Computed values

Q: What does DFT (r2SCAN) give for an O atom (neighbours Ga at 1.82 Å (which has 4 O), Zn at 1.93 Å (4 O), Zn at 1.94 Å (4 O)) in amorphous gallium zinc oxide with an atomic Ga:Zn ratio of 2:1 (defect-free, quenched sample 2) (remark: not checked against measurements; a learned potential made the glass)?
A: The O 1s BE shift (initial state only) vs. mean O BE of the defect-free film is -0.20 eV.